First-principles data

crystal, symmetry, case, functional, result
VTe5, "Cmcm, no. 63", -, BEEF-vdW, density of states within about 0.4 eV of the Fermi energy 0.332 states/eV per atom; maximum spin magnetic moment on a single atom 1.229 Bohr magnetons
Hf2WTiO8, Immm, "(010) surface, 10.0 Å film", HSE06 hybrid DFT, net spin moment 0.17 μ_B/atom